compound & system & method & remark & result \\
\hline
amorphous SiO2 with 4.1 OH per nm² & band of the antisymmetric C-H stretch of CH3 bonded to C (2 modes per cell) at the reacting site after the step O-H* + SiMe3(OEt) → O-SiMe2(OEt)* + CH4, 1.5 nm² cell & rev-vdW-DF2 & one small patch, and a learned potential made the glass; the product may have lower forms & average bond length for the stretching mode 1.102 Å \\
bare Ru(0001) & band of the symmetric Ru-Si stretch of SiH bonded to three Ru (one mode per cell) at the reacting site before the step SiH3* → SiH2* + H* (earlier: SiH4 dissociates at its bond to H), 1.0 nm² cell & DFT (PBEsol) & other bonds also changed, which the equation doesn't show & average bond length for the stretching mode 2.353 Å \\
NH$_2$/NH-terminated β-Si$_3$N$_4$(0001) (6.0 NH$_2$ nm⁻², 6.0 NH nm⁻²) & band of the Si-C stretch of CH3 bonded to Si (mixed with the skeletal bend at Si bonded to C and three N; symmetric Si-N stretch of NH bonded to two Si; the higher in wavenumber of 2 such; one mode per cell) at the reacting site after the step N-H* + SiMe2(NMe2)2 → N-SiMe(NMe2)2* + CH4, A$_{cell}$ = 1.5 nm² & rev-vdW-DF2 & the product may have lower forms & average bond length for the stretching mode 1.881 Å \\
clean Si(001)-2×1 & band of the Si-C stretch of CH3 bonded to Si (one mode per cell) at the reacting site after the step SiH3CH3(g) → SiH2CH3* + H* (at the two atoms of one dimer (bare Si and bare Si)), 2.4 nm² cell & r²SCAN+rVV10 & the product may have lower forms & average bond length for the stretching mode 1.870 Å; bond-projected interatomic force constant in Cartesian coordinates 14.3 eV/Å²; relative weight of the specified vibration in the band 78 % \\
a-InGaZnO$_4$ terminated by OH at an areal density of 6.9 nm⁻² & band of the symmetric C-H stretch of CH3 bonded to Si (the higher in wavenumber of 2 such; one mode per cell) at the reacting site after the step O-H* + O-SiMe2(NMe2)* → (O)2SiMe2* + HNMe2 (earlier: SiMe2(NMe2)2 binds at O-H and loses NMe2 as HNMe2), A$_{cell}$ = 1.2 nm² & rev-vdW-DF2 & one small patch, and a learned potential made the glass; the product may have lower forms & average bond length for the stretching mode 1.102 Å \\
bare Mo(110) & band of the C-H stretch of CH3 bonded to three Mo (the higher in wavenumber of 2 such; one mode per cell) at the reacting site after the step Pt(MeCp)Me3 → Pt(MeCp)Me2* + Me*, 1.1 nm² cell & rev-vdW-DF2 & other bonds also changed, which the equation doesn't show; the product may have lower forms & average bond length for the stretching mode 1.110 Å \\